Calculated properties

With DFT-r2SCAN, we obtain for Ga$_9$La$_{12}$Ge$_{11}$ in Amm2 an average QTAIM charge of La of 1.38 e, an average QTAIM charge of Ga of -0.59 e and an average QTAIM charge of Ge of -1.02 e.
Calculations on Nb$_3$CuBa$_4$O$_{12}$ in Im$\bar{3}$m with DFT-r2SCAN yield an average QTAIM charge of Ba of 1.60 e, an average QTAIM charge of Cu of 0.90 e, an average QTAIM charge of Nb of 2.77 e and an average QTAIM charge of O of -1.30 e.